Calculated properties

Compound	Space group	Case	Theory	Remark	Result
single Ru adatom on a free-standing pristine 1T-PtSe$_{2}$ monolayer	-	-	HSE06+rVV10 on r2SCAN+rVV10 geometries	the same calculation in r2SCAN+rVV10 missed its lab check; may not be converged	binding energy (at its deepest site, against the free atom, positive if bound) 3.03 eV; energy relative to the free atom (at the transition state for passing through) -1.91 eV
one Zn atom on a free-standing h-BN monolayer with a four-atom vacancy (one N atom plus its three nearest neighbors removed)	-	-	r2SCAN+rVV10	this method missed its lab check	binding energy (at its deepest site, against the free atom, positive if bound) 4.31 eV; energy relative to bulk Zn (at its deepest site) -2.63 eV; energy relative to an adatom on the pristine sheet (at its deepest site) -4.17 eV
molybdenum (Mo)	Im$\bar{3}$m, cubic	H-N interstitial pair, 108-site supercell, 3.89 Å apart, sharing 1 host neighbour, H beside 4 Mo, N beside 6 Mo	RPBE on rescaled r2SCAN geometries	not checked against measurements; the interaction reaches far, so further shells and periodic images may matter	binding energy (positive if they attract) 0.091 eV
one Ag atom on free-standing monolayer h-BN with a single B vacancy whose 3 rim atoms are replaced by O	-	-	r2SCAN+rVV10	this method missed its lab check	binding energy (at its deepest site, against the free atom, positive if bound) 0.41 eV; energy relative to the free atom (at the transition state for passing through) 3.20 eV; energy relative to bulk Ag (at its deepest site) 2.76 eV; energy relative to bulk Ag (at the transition state for passing through) 6.37 eV; energy relative to an adatom on the pristine sheet (at its deepest site) -0.11 eV; energy relative to an adatom on the pristine sheet (at the transition state for passing through) 3.50 eV
one Mn atom on a substrate-free 1H-WS$_{2}$ single layer with an isolated S vacancy in the upper atomic plane of S	-	-	rev-vdW-DF2 on r2SCAN+rVV10 geometries	the same calculation in r2SCAN+rVV10 missed its lab check	binding energy (at its deepest site, against the free atom, positive if bound) 3.19 eV; energy relative to the free atom (at the transition state for passing through) 1.43 eV; energy relative to an adatom on the pristine sheet (at its deepest site) -2.75 eV; energy relative to an adatom on the pristine sheet (at the transition state for passing through) 1.87 eV
isolated Pd atom on free-standing monolayer h-BN with a four-atom hole (one N and its 3 neighbours) passivated by one H on each of its 6 rim atoms	-	-	RPBE on r2SCAN+rVV10 geometries	the same calculation in r2SCAN+rVV10 missed its lab check	binding energy (at its deepest site, against the free atom, positive if bound) 0.51 eV; energy relative to the free atom (at the transition state for passing through) 0.29 eV; energy relative to an adatom on the pristine sheet (at its deepest site) -0.04 eV; energy relative to an adatom on the pristine sheet (at the transition state for passing through) 0.76 eV
single Au atom on freestanding pristine monolayer 1H-WS$_{2}$	-	-	rev-vdW-DF2 on r2SCAN+rVV10 geometries	the same calculation in r2SCAN+rVV10 missed its lab check	binding energy (at its deepest site, against the free atom, positive if bound) 0.82 eV; energy relative to the free atom (at the transition state for passing through) 6.40 eV
one K atom on free-standing monolayer h-BN with a six-atom hole (one ring)	-	-	RPBE on r2SCAN+rVV10 geometries	the same calculation in r2SCAN+rVV10 missed its lab check	binding energy (at its deepest site, against the free atom, positive if bound) 2.65 eV; energy relative to an adatom on the pristine sheet (at its deepest site) -2.73 eV
one N atom on free-standing pristine hexagonal bilayer SiO2	-	-	rev-vdW-DF2 on r2SCAN+rVV10 geometries	barely checked against measurements; a lower state that displaces an atom of the sheet isn't counted	binding energy (at its deepest site, against the free atom, positive if bound) 0.22 eV; energy relative to ½ N2 (at its deepest site) 4.90 eV
lone Co atom on a substrate-free h-BN monolayer having a single vacancy at an N site	-	-	HSE06+rVV10 on r2SCAN+rVV10 geometries	the same calculation in r2SCAN+rVV10 missed its lab check	binding energy (at its deepest site, against the free atom, positive if bound) 3.80 eV; energy relative to the free atom (at the transition state for passing through) -0.44 eV; energy relative to an adatom on the pristine sheet (at its deepest site) -3.53 eV; energy relative to an adatom on the pristine sheet (at the transition state for passing through) -0.18 eV
one Pt atom on free-standing graphene with a six-atom hole (one ring) whose 6 rim atoms are replaced by N	-	-	HSE06+rVV10 on r2SCAN+rVV10 geometries	the same calculation in r2SCAN+rVV10 missed its lab check	binding energy (at its deepest site, against the free atom, positive if bound) 3.81 eV; energy relative to an adatom on the pristine sheet (at its deepest site) -2.21 eV
single In atom on freestanding pristine monolayer 1H-MoS$_{2}$	-	-	r2SCAN+rVV10	this method missed its lab check	binding energy (at its deepest site, against the free atom, positive if bound) 1.40 eV; energy relative to the free atom (at the transition state for passing through) 5.47 eV; energy relative to bulk In (at its deepest site) 1.24 eV; energy relative to bulk In (at the transition state for passing through) 8.12 eV